First-principles data

Compound  Space group  Case  Theory  Remark  Result
NaSeO3  P21/m  compare: mixture  BEEF-vdW  relaxed again to a volume 8% larger than its try's  formation energy in BEEF-vdW -1.119 eV per atom; spread of the formation energy over BEEF-vdW's ensemble 0.117 eV per atom; spread of the energy above the mixture of its competing phases 14 meV per atom; share of the ensemble in which it lies below the mixture of its competing phases 0.0 %
magnesium selenate  Cmcm, no. 63  -  r²SCAN  -  net magnetic moment 0.00 μB/atom